Simulation summary

Task: estimate the MACE-MPA-0 (machine-learned potential) result for a free-standing 2D crystal of WS2 (under an in-plane biaxial strain of +2%).
Answer: total energy per atom referenced to zero strain 11.51 meV per atom and average in-plane stress σ2D (+ tensile, − compressive) 2.983 N/m

Q: What does SevenNet-0 (machine-learned potential) give for TaNb2C3 in Immm, No. 71 (biaxially strained by +0.5% in the (001) plane)?
A: The total energy per atom referenced to zero strain is 0.826 meV per atom and the average of the two in-plane principal stresses (tension taken as positive) is 2.321 GPa.

Q: What does MACE-MPA-0 (machine-learned potential) give for Mn2HgSn in Pmmm, No. 47 (biaxially strained by +1.5% in the (100) plane)?
A: The total energy per atom referenced to zero strain is 1.740 meV per atom and the average of the two in-plane principal stresses (tension taken as positive) is 1.034 GPa.

Q: What does PET-OMAD-S (machine-learned potential) give for YAl2GaN4 in Cmmm, No. 65 (biaxially strained by +4.5% in the (010) plane)?
A: The total energy per atom referenced to zero strain is 27.27 meV per atom and the average of the two in-plane principal stresses (tension taken as positive) is 8.636 GPa.

Q: What does rigid-ion Morse (force field) give for TiSiO4 in C2, No. 5 (biaxially strained by +1% in the (001) plane)?
A: The total energy per atom referenced to zero strain is 2.427 meV per atom and the average of the two in-plane principal stresses (tension taken as positive) is 1.939 GPa.

Q: What does DFT (PBE) give for W2GeSi3 in Amm2, No. 38 (under uniaxial strain of +2% in the [100] direction, other dimensions fixed)?
A: The total energy per atom referenced to zero strain is 7.290 meV per atom and the uniaxial tensile stress (negative in compression) is 8.170 GPa.

Task: estimate the PET-OMat-S (machine-learned potential) result for Zr2MoRh3 in R-3m (-3% biaxial strain in the (0001) plane).
Answer: total energy per atom referenced to zero strain 31.41 meV per atom and average of the two in-plane principal stresses (tension taken as positive) -10.29 GPa

Q: What does PET-OMat-S+D3(BJ) (machine-learned potential) give for orthorhombic SrZrO3 in Pnma, No. 62 (-2% strain applied along the [010] axis)?
A: The total energy per atom referenced to zero strain is 4.069 meV per atom and the uniaxial tensile stress (negative in compression) is -4.827 GPa.

Task: estimate the WC result for Sr2ZrVO6 in P4/mmm, No. 123 (biaxially strained by +3% in the (001) plane) (remark: doubtful: it includes the strain energy of another functional's geometry).
Answer: total energy per atom referenced to zero strain 42.40 meV per atom

Q: What does DFT (PBEsol) give for CuAu-I-type Ga2AsSb (biaxially strained by +2% in the (001) plane)?
A: The total energy per atom referenced to zero strain is 5.471 meV per atom and the average of the two in-plane principal stresses (tension taken as positive) is 1.728 GPa.

Task: estimate the rigid-ion Morse (force field) result for t-ZrO2 (under +2.25% shear between [110] and [001]) (remark: doubtful).
Answer: total energy per atom referenced to zero strain 1.934 meV per atom and shear stress τ 2.502 GPa

Task: estimate the PET-OMat-S (machine-learned potential) result for orthorhombic BaI2 (under uniaxial strain of +2.25% in the [100] direction, other dimensions fixed).
Answer: total energy per atom referenced to zero strain 1.752 meV per atom and uniaxial tensile stress (negative in compression) 0.551 GPa

Task: estimate the DFT (PBEsol) result for a free-standing 2D crystal of GeSb2STe3 (uniaxially strained in-plane by +3%, normal to a shortest lattice vector, remaining dimensions unchanged).
Answer: total energy per atom referenced to zero strain 4.743 meV per atom and 2D uniaxial stress σ (positive in tension) 2.561 N/m

Task: estimate the DFT (PBEsol) result for Fe2CoNiB4 in Pm, No. 6 (+3% biaxial strain in (010), no Poisson relaxation) (remark: doubtful).
Answer: total energy per atom referenced to zero strain 26.40 meV per atom

Q: What does MACE-MPA-0 (machine-learned potential) give for PtNiGeSi in Pmn21, No. 31 (biaxially strained by +2.25% in the (100) plane)?
A: The total energy per atom referenced to zero strain is 5.990 meV per atom and the average of the two in-plane principal stresses (tension taken as positive) is 2.962 GPa.

Q: What does PET-OMAD-S (machine-learned potential) give for InGaAlP3 in P3m1, No. 156 (under +1.5% shear between [0001] and [11-20])?
A: The total energy per atom referenced to zero strain is 0.476 meV per atom and the shear stress τ is 0.468 GPa.

Q: What does DFT (PBEsol) give for Ni4SiGe3 in Pmn21 (+3% uniaxial strain along [001]) (remark: doubtful)?
A: The total energy per atom referenced to zero strain is 3.155 meV per atom.

Q: What does rigid-ion Morse (force field) give for Nd2NiO4 in I4/mmm, No. 139 (biaxially strained by +2% in the (110) plane)?
A: The total energy per atom referenced to zero strain is 8.888 meV per atom and the average of the two in-plane principal stresses (tension taken as positive) is 4.866 GPa.

Q: What does r2SCAN meta-GGA give for Y2OTe2 in P-6m2, No. 187 (+2% strain applied along the [0001] axis)?
A: The total energy per atom referenced to zero strain is 5.515 meV per atom and the uniaxial tensile stress (negative in compression) is 3.187 GPa.

Q: What does MACE-MPA-0 (machine-learned potential) give for Pd2Ni2GeSi3 in Pm, No. 6 (biaxially strained by +1.5% in the (010) plane)?
A: The total energy per atom referenced to zero strain is 2.974 meV per atom and the average of the two in-plane principal stresses (tension taken as positive) is 2.297 GPa.

Task: estimate the DFT (PBE) result for orthorhombic tridymite (SiO2) in C2221, No. 20 (biaxially strained by +1% in the (001) plane).
Answer: total energy per atom referenced to zero strain 0.454 meV per atom and average of the two in-plane principal stresses (tension taken as positive) 0.637 GPa

Task: estimate the PET-MAD-S 1.6 (machine-learned potential) result for Li2Si2O5 in Ccc2, No. 37 (biaxially strained by +3% in the (001) plane).
Answer: total energy per atom referenced to zero strain 11.07 meV per atom and average of the two in-plane principal stresses (tension taken as positive) 5.062 GPa

Task: estimate the MACE-MPA-0 (machine-learned potential) result for Hf2ZrGeO8 in P2/m, No. 10 (-1.5% biaxial strain in (001), no Poisson relaxation).
Answer: total energy per atom referenced to zero strain 7.912 meV per atom and average of the two in-plane principal stresses (tension taken as positive) -7.169 GPa

Task: estimate the SevenNet-0 (machine-learned potential) result for TaSbO5 in Pm, No. 6 (+1.6% biaxial strain in (100), no Poisson relaxation) (remark: doubtful).
Answer: total energy per atom referenced to zero strain 10.31 meV per atom and average of the two in-plane principal stresses (tension taken as positive) 7.041 GPa

Q: What does DFT (PBEsol) give for MgGaAlO4 in Imma, No. 74 (under uniaxial strain of -2.4% in the [100] direction, other dimensions fixed)?
A: The total energy per atom referenced to zero strain is 6.467 meV per atom and the uniaxial tensile stress (negative in compression) is -8.357 GPa.

Q: What does rigid-ion Morse (force field) give for Li8SiGeO8 in Amm2, No. 38 (+0.8% strain applied along the [010] axis)?
A: The total energy per atom referenced to zero strain is 0.228 meV per atom and the uniaxial tensile stress (negative in compression) is 0.961 GPa.

Task: estimate the MACE-MPA-0 (machine-learned potential) result for beta-Y2Si2O7 in C2/m, No. 12 (-0.8% strain applied along the [001] axis).
Answer: total energy per atom referenced to zero strain 0.302 meV per atom and uniaxial tensile stress (negative in compression) -0.898 GPa

Task: estimate the PBE+D3(BJ) result for Hf5S2Se8 in P-3m1, No. 164 (+3% biaxial strain in (0001), no Poisson relaxation) (remark: doubtful).
Answer: total energy per atom referenced to zero strain 18.58 meV per atom

Task: estimate the PET-OMat-S (machine-learned potential) result for B4 MgO (biaxially strained by +1% in the (11-20) plane).
Answer: total energy per atom referenced to zero strain 1.199 meV per atom and average of the two in-plane principal stresses (tension taken as positive) 1.643 GPa

Task: estimate the GFN1-xTB (tight binding) result for WMoSe4 in P-6m2 (+3% biaxial strain in the (0001) plane, other dimensions held).
Answer: total energy per atom referenced to zero strain 18.69 meV per atom and average of the two in-plane principal stresses (tension taken as positive) 4.863 GPa

Task: estimate the DFT (PBEsol) result for In3GaN4 in Pm, No. 6 (-0.8% strain applied along the [010] axis).
Answer: total energy per atom referenced to zero strain 0.514 meV per atom and uniaxial tensile stress (negative in compression) -1.350 GPa

Task: estimate the SevenNet-0 (machine-learned potential) result for LuPrSn6 in P4/mmm (+1.6% biaxial strain in the (001) plane).
Answer: total energy per atom referenced to zero strain 1.546 meV per atom and average of the two in-plane principal stresses (tension taken as positive) 0.625 GPa